DFT results

## intermetallic MnFePtNi9 [#156], -0.8% (0001) biaxial strain
MACE-MPA-0 (machine-learned potential) results
ΔE vs. the undeformed cell: 2.055 meV/atom
mean in-plane stress σ∥ (positive = tensile): -3.614 GPa